Compound  Space group  Theory  Result
half-Heusler MgCuSn  -  linear response in PBEsol  λ$_e$-ph 0.26
hexagonal La$_3$Sb  P6$_3$/mmc  DFT-r2SCAN  formation enthalpy -0.66 eV atom⁻¹